{"formula": "the reaction Ir(EtCp)(chd)(g) + 9/2 CH3OH(g) → Ir(s) + 13/2 C2H4(g) + 9/2 HCHO(g)", "case": "chd: 1,3-cyclohexadiene", "xc": "RPBE//rev-vdW-DF2", "remark": "this method missed its lab check, putting depositions too far uphill", "ΔE_elec of reaction [eV]": 4.76, "Gibbs reaction energy at 200 °C, all gases at 1 bar each [eV]": -0.42, "Gibbs reaction energy at 300 °C, all gases at 1 bar each [eV]": -1.33, "Gibbs reaction energy at 400 °C, all gases at 1 bar each [eV]": -2.24}
{"formula": "reaction 1/3 AlH3(N(CH3)3)(g) + 1/3 [CuI]3(g) → Cu(s) + 1/3 AlI3(g) + 1/3 N(CH3)3(g) + 1/2 H2(g)", "xc": "r2SCAN+rVV10//rev-vdW-DF2", "remark": "this method missed its lab check, putting depositions too far uphill", "ΔE_elec of reaction [eV]": -0.92, "Gibbs reaction energy at 200 °C, all gases at 1 bar each [eV]": -1.17, "Gibbs reaction energy at 300 °C, all gases at 1 bar each [eV]": -1.21, "Gibbs reaction energy at 400 °C, all gases at 1 bar each [eV]": -1.26}